| Formula | Theory | Remark | Allen-Feldman thermal conductivity at room temperature [W/(m K)] | Heat diffusivity at room temperature [mm²/s] |
|---|---|---|---|---|
| amorphous Al67Si18Bi15 oxide | r2SCAN+rVV10 | a learned potential made the glass; this method failed its lab check; its conductivities tend to be low | 0.993 | 0.444 |
| amorphous (SiO2)0.705(CaO)0.104(Na2O)0.132(MgO)0.059 | r2SCAN+rVV10 | a learned potential made the glass; this method failed its lab check; its conductivities tend to be low | 0.818 | 0.422 |
| amorphous Te55Si32Ge13 | r2SCAN+rVV10 | a learned potential made the glass; this method failed its lab check; its conductivities tend to be low | 0.132 | 0.112 |
| amorphous In75Zn19Sn6 oxide | r2SCAN+rVV10 | a learned potential made the glass; this method failed its lab check; its conductivities tend to be low | 0.799 | 0.316 |
| amorphous ZrO2-HfO2-Y2O3 (17.4 mol% HfO2 and 8.7 mol% Y2O3, balance ZrO2) | r2SCAN+rVV10 | a learned potential made the glass; this method failed its lab check; its conductivities tend to be low | 0.991 | 0.395 |
| amorphous Hf54Sc25Zr21 oxide | r2SCAN+rVV10 | a learned potential made the glass; this method failed its lab check; its conductivities tend to be low | 0.911 | 0.353 |
| amorphous In0.75Sn0.25O1.625 | r2SCAN+rVV10 | a learned potential made the glass; this method failed its lab check; its conductivities tend to be low | 0.782 | 0.317 |
| amorphous Ge43Te38Se19 | r2SCAN+rVV10 | a learned potential made the glass; this method failed its lab check; its conductivities tend to be low | 0.160 | 0.122 |
| amorphous Sb36Te26Ge24S14 | r2SCAN+rVV10 | a learned potential made the glass; this method failed its lab check; its conductivities tend to be low | 0.158 | 0.121 |
| amorphous Se91As9 | r2SCAN+rVV10 | a learned potential made the glass; this method failed its lab check; its conductivities tend to be low | 0.130 | 0.101 |
| amorphous Si0.72N0.28 (2.377 g/cc) | r2SCAN+rVV10 | a learned potential made the glass; this method failed its lab check; its conductivities tend to be low | 0.790 | 0.459 |
| amorphous Si0.4Se0.6 | r2SCAN+rVV10 | a learned potential made the glass; this method failed its lab check; its conductivities tend to be low | 0.178 | 0.148 |